Computed values

When In_Mg in tetragonal CuGaMg4 (space group I422, No. 97) (substitution level 1/16) is calculated with HISS, the DOS within ~0.4 eV of EF is 0.314 states/eV per atom.